Computed values

We ran r2SCAN on orthorhombic Li₂NpO₄ (Imma) and found that its net magnetic moment is 0.00 μB per atom.